Pd4AgAl5 (P4/mmm, #123) by OFR2 -> formation energy -0.70 eV per atom
Ti2CoAl (F-43m, #216) by LDA -> net magnetization 0.49 Bohr magnetons per atom